compound	system	functional	remark	longitudinal bulk acoustic wave velocity along the c axis, open circuit [km s⁻¹]
boron-doped wurtzite AlN (4.17% of cation sites)	(0001) film at 0% biaxial strain, one quasi-random Al46B2N48 cell	LDA	not checked against measurements	11.07
wurtzite-structure AlN containing 12.5 at.% strontium and 12.5 at.% tin relative to total cations	stress-free, one quasi-random Al36Sr6Sn6N48 cell	r2SCAN	-	8.51
lanthanum-doped wurtzite AlN (16.7% of cation sites)	(0001) film at +2% biaxial strain, one quasi-random Al40La8N48 cell	PBEsol	not checked against measurements	8.23
Hf-doped wurtzite Al0.67Sc0.33N with Hf on 6.25% of cation sites and charge-compensating vacancies on 2.08% of cation sites	stress-free, one quasi-random Al28Sc16Hf3N48 cell	LDA	-	7.64
wurtzite Al0.75Sc0.25N with Ca on 8.33% of the cation sites and Zr on 8.33% of the cation sites	stress-free, one quasi-random Al28Sc12Zr4Ca4N48 cell	PBEsol	-	7.91
gadolinium-doped wurtzite AlN (33.3% of cation sites)	(0001) film at +2% biaxial strain, one quasi-random Al32Gd16N48 cell	r2SCAN	not checked against measurements	6.84
wurtzite-structure GaN containing 8.33 at.% calcium and 8.33 at.% zirconium relative to total cations	(0001) film at +2% biaxial strain, one quasi-random Ga40Ca4Zr4N48 cell	r2SCAN	not checked against measurements	7.11
boron-doped wurtzite AlN (25% of cation sites)	stress-free, one quasi-random Al36B12N48 cell	LDA	-	11.00
wurtzite Ga0.75Sc0.25N with oxygen substituted on 12.5% of anion sites and a compensating cation-vacancy concentration of 4.17% of cation sites	stress-free, one quasi-random Ga34Sc12N42O6 cell	r2SCAN+rVV10	not checked against measurements	7.10
wurtzite ZnO with uncompensated vacancies on 2.08% of the O sites	stress-free, Zn48O47 cell	r2SCAN+rVV10	not checked against measurements	6.37
columnar-ordered Sc-substituted wurtzite AlN (Sc on 41.7% of cation sites, filled columns parallel to the c axis)	stress-free, Al28Sc20N48 cell	r2SCAN	-	8.57
wurtzite-structure AlN containing 12.5 at.% boron and 12.5 at.% lanthanum relative to total cations	stress-free, one quasi-random Al36B6La6N48 cell	r2SCAN	-	8.88
lanthanum-doped wurtzite Al0.83Sc0.17N (2.08% of cation sites)	stress-free, one quasi-random Al39Sc8LaN48 cell	LDA	-	9.34
Si-doped wurtzite Al0.67Sc0.33N with Si on 18.8% of cation sites and charge-compensating vacancies on 6.25% of cation sites	stress-free, one quasi-random Al20Sc16Si9N48 cell	r2SCAN+rVV10	-	8.53
gadolinium-doped wurtzite GaN (33.3% of cation sites)	(0001) film at -3% biaxial strain, one quasi-random Ga32Gd16N48 cell	LDA	not checked against measurements	6.15
wurtzite-structure GaN containing 25 at.% calcium and 25 at.% zirconium relative to total cations	stress-free, one quasi-random Ga24Ca12Zr12N48 cell	LDA	not checked against measurements	5.92
wurtzite GaN with Sc on 12.5% of the cation sites	stress-free, one quasi-random Ga42Sc6N48 cell	r2SCAN+rVV10	not checked against measurements	7.73
wurtzite AlN with Sc on 16.7% of the cation sites	stress-free, one quasi-random Al40Sc8N48 cell	r2SCAN+rVV10	-	9.89
Si-doped wurtzite AlN with Si on 12.5% of cation sites and charge-compensating vacancies on 4.17% of cation sites	stress-free, one quasi-random Al40Si6N48 cell	PBEsol	-	10.56
boron-doped wurtzite GaN (4.17% of cation sites)	(0001) film at +2% biaxial strain, one quasi-random Ga46B2N48 cell	LDA	not checked against measurements	8.01
wurtzite AlN with Y on 8.33% of the cation sites, with the dopants filling adjacent basal planes in turn	stress-free, Al44Y4N48 cell	r2SCAN	-	10.12
beryllium-doped wurtzite ZnO (25% of cation sites)	(0001) film at -2% biaxial strain, one quasi-random Zn36Be12O48 cell	PBEsol	not checked against measurements; linear only in small strains	7.05
wurtzite AlN with Zr on 6.25% of the cation sites and compensating vacancies on 2.08% of the cation sites	(0001) film at -3% biaxial strain, one quasi-random Al44Zr3N48 cell	r2SCAN	not checked against measurements	10.51
dysprosium-doped wurtzite GaN (33.3% of cation sites)	stress-free, one quasi-random Ga32Dy16N48 cell	r2SCAN+rVV10	not checked against measurements	5.84